At the DFT (r2SCAN) level, TiRuSnLaO6 [F-43m, #216] shows a mean atomic volume of 12 Å³/atom.

At the DFT (PBEsol) level, In3As2Sb [P3m1] (+0.75% uniaxial strain along [11-20]) shows an energy relative to the unstrained structure of 0.189 meV/atom and a uniaxial stress (tension positive) of 0.373 GPa.